Calculated properties

DD-RSH-CAM run on beta-Ga2O3 [C2/m], Ag on Ga's site, on the 4i site with 6 O neighbours at a mean 2.00 Å (remark: this charge state isn't settled) finished: shortest Ag–O separation, defect charge -1 = 2.06 Å, off-centre displacement of the Ag atom at charge -1 = 0.03 Å, shortest Ag–O separation, defect charge -2 = 2.22 Å, off-centre displacement of the Ag atom at charge -2 = 0.30 Å
HSE06 run on zirconium dioxide [Pca2₁], silver replacing zirconium finished: shortest Ag–O separation, defect charge -2 = 2.09 Å, off-centre displacement of the Ag atom at charge -2 = 0.20 Å, shortest Ag–O separation, defect charge -3 = 2.21 Å, off-centre displacement of the Ag atom at charge -3 = 0.11 Å